r2SCAN predicts that orthorhombic Mn<sub>6</sub>FeIrGe [Pmn2<sub>1</sub>, No. 31] has a ΔE<sub>f</sub> of -0.2 eV per atom.